Computed values

2D heterostructure bismuth tellurochloride/molybdenum ditelluride / HSE06 with a spin-orbit shift (remark: unreliable, as it has next to no gap) / calculated lower sheet's gap 1.367 eV / calculated upper sheet's gap 1.337 eV
Cu₂F₅ (C2/c, no. 15) / r²SCAN shifted to the HSE06 gap / refractive index at 589 nm 1.36
a-Fe₆₇Zr₁₉Si₁₄ / DFT-r2SCAN (remark: a learned potential made the glass; the density missed its lab check) / Young's modulus 116.416 GPa / mean coordination by solid-angle shells 12.310 / mean bond length by solid-angle shells 2.694 Å
Ag₂Ga₂TeS₃ (C2, no. 5) / DFT-r2SCAN / rms displacement along one axis at 0 K (Ag) 0.055 Å / rms displacement along one axis at 0 K (Ga) 0.045 Å / rms displacement along one axis at 0 K (Te) 0.041 Å / rms displacement along one axis at 0 K (S) 0.053 Å
La4SbAs2 (Cmcm) / r²SCAN+rVV10 / states at Fermi level with spin-orbit coupling 0.65 per eV per atom
Sr3Al2 (Cmmm) / DFT-r2SCAN / mean Bader charge (Al) -1.35 e
BaAg₂Sn₂ (I4/mmm, no. 139) / DFT-r2SCAN / lowest plasmon 10.10 eV
tetragonal BaTiO3 (P4mm), W on Ti's site, in the growth that favours it most / r²SCAN with HSE06 band edges (remark: further charges may be stable; By its imaginary polar vibration the perfect crystal would distort at 0 K, and these numbers are for the undistorted form) / formation energy with Fermi level at valence band top (charge +2) -5.79 eV / formation energy with Fermi level at valence band top (charge +1) -2.67 eV
BaAuSb (I4₁md, no. 109) / r²SCAN+rVV10 / quadrupole coupling size (Au) 617 MHz / highest NQR line (Au) 309 MHz
Ba₂Si₃O₈ (P2₁/c, no. 14), missing oxygen atom (v_O), Wyck. 4e, frac. coords [0.23, 0.23, 0.48] / DFT-HSE06 (remark: further charges may be stable) / transition level above valence band (+2/0) 3.16 eV / transition level below conduction band (+2/0) 3.14 eV
Sr₃Cu₂IrO₉ (P3̄m1, no. 164), Ir-193 Mossbauer data / DFT-r2SCAN / quadrupole splitting (Ir) -0.06 mm/s / field gradient Vzz (Ir) -0.38 ×10²¹ V/m² / field gradient's asymmetry (Ir) 0.00
Ni2Pt3Cu (P4/mmm) / r²SCAN with spin–orbit coupling / magnetic anisotropy constant -2.58 MJ/m³ / magnetic anisotropy energy -0.64 meV per magnetic atom
NaB₃H₈ (Pmn2₁, no. 31), holes / HSE06 with spin–orbit coupling / Seebeck coefficient at 900 K (doping 1e+18 per cm³) 802 μV/K / Seebeck coefficient at 900 K (doping 1e+19 per cm³) 603 μV/K / Seebeck coefficient at 900 K (doping 1e+20 per cm³) 405 μV/K / Seebeck coefficient at 900 K (doping 1e+21 per cm³) 211 μV/K
FeIr₂ (I4/mmm, no. 139) / r²SCAN with spin–orbit coupling / orbital moments (spins along c, Ir) -0.010 μB
CaAs₂O₆ (P3̄1m, no. 162), substitutional tungsten impurity at the arsenic site (W_As), in the growth limit that most favours this defect / r²SCAN with HSE06 band edges (remark: further charges may be stable) / formation energy with Fermi level in mid gap 0.97 eV
amorphous Ge₀.₇Si₀.₃O₂–1L tungsten diselenide interface / r²SCAN with hybrid band edges (remark: a learned potential made the glass; this method failed its lab check) / electron barrier 0.354 eV
Pd4Au2Bi3 (C2/m) / DFT-r2SCAN / field gradient Vzz (Au) 12.3 ×10²¹ V/m² / field gradient's asymmetry (Au) 0.68 / quadrupole coupling size (Au) 163 MHz / highest NQR line (Au) 87.6 MHz
Fe2CoGe (P4/mmm) / r²SCAN with spin–orbit coupling / orbital moments (spins along c, Fe) 0.053 μB / orbital moments (spins along a, Fe) 0.055 μB
K₂CoTe₃O₁₂ (R3̄m, no. 166) / DFT-r2SCAN / formation energy -1.3 eV per atom
Ba₄O₃ (P4̄3m, no. 215), hydrogen interstitial (Hᵢ) / DFT-HSE06 (remark: further charges may be stable) / transition level above valence band (+1/-1) 0.33 eV / transition level below conduction band (+1/-1) 0.12 eV
C₁₇H₁₆N₂S (P1̄, no. 2) / r²SCAN+rVV10 shifted to the HSE06 gap / efficiency of an ideal solar cell 0.5 μm thick by direct absorption 15.2 %
BaMg3Sn2 (C2/m), electrons / r²SCAN with spin–orbit coupling (remark: The undoped crystal's own electrons and holes change the coefficient by 10 μV/K or more up to 10²¹ per cm³ at 300 K, up to 10²¹ at 600 K and up to 10²¹ at 900 K, and the second set's often at heavier doping and lower temperature too. Those values, of which some even have their sign reversed, hang on the overlap, and on giving electrons and holes the same relaxation time. r2SCAN can close a real gap. HSE06 gives these bands no gap) / Seebeck coefficient at 900 K (doping 1e+21 per cm³) -4 μV/K
AcMnPtO₆ (P312, no. 149) / DFT-r2SCAN / spin wave stiffness 479 meV Å² / exchange stiffness 3.2 pJ/m
Tb₂Co(SO₄)₂(TeO₃)₂ (P1̄, no. 2), calculated at 300 K / r²SCAN+U / lattice thermal conductivity (a) 2.8 W/(m K) / lattice thermal conductivity (b) 2.0 W/(m K) / lattice thermal conductivity (c) 2.0 W/(m K)
P3̄m1 Sb₂Te(0001) on top of Cmcm Pd₃Te₂(021) / r²SCAN+rVV10 / work of separation 0.77 J/m² / contact potential -0.15 eV
Ti2In (Cmcm) / r²SCAN with spin–orbit coupling / orbital moments (spins along [1 0.19 0], In) -0.002 μB / orbital moments (spins along [4 −1 0], In) 0.000 μB
Mg₂FeNbO₆ (R3, no. 146) / r²SCAN with spin–orbit coupling / magnetic anisotropy constant -0.12 MJ/m³ / magnetic anisotropy energy -0.079 meV per magnetic atom
B₆P (R3̄m, no. 166), substitutional oxygen impurity at the phosphorus site (O_P) / DD-RSH-CAM / transition level above valence band (+1/0) 0.43 eV / transition level below conduction band (+1/0) 2.93 eV / transition level above valence band (0/-1) 2.23 eV / transition level below conduction band (0/-1) 1.13 eV
melt-quenched amorphous Te₃₃.₃₃O₆₆.₆₇, carbon interstitial (Cᵢ), site-averaged / DFT-HSE06 (remark: this method failed its lab check; a learned potential made the glass; the carrier often lies away from the defect) / transition level above valence band (+4/+3) 2.32 eV / transition level below conduction band (+4/+3) 1.61 eV / transition level above valence band (+2/+1) 2.67 eV / transition level below conduction band (+2/+1) 1.26 eV
BaAu₂O₄ (I4₁/a, no. 88), barium self-interstitial (Baᵢ), in equilibrium with the host's decomposition products / r²SCAN with HSE06 band edges (remark: further charges may be stable) / formation energy with Fermi level at valence band top (charge +2) 2.40 eV / formation energy with Fermi level at valence band top (charge +1) 4.26 eV / formation energy with Fermi level at valence band top (charge 0) 5.50 eV
indium(101) in contact with sodium chloride (001) / r²SCAN+rVV10 / spacing 3.44 Å
Pb₃SnTe₄ (Pm3̄m, no. 221), free carriers (electrons) / HSE06 with spin–orbit coupling / Seebeck coefficient at 900 K (doping 1e+18 per cm³) -42 μV/K / Seebeck coefficient at 900 K (doping 1e+19 per cm³) -72 μV/K / Seebeck coefficient at 900 K (doping 1e+20 per cm³) -123 μV/K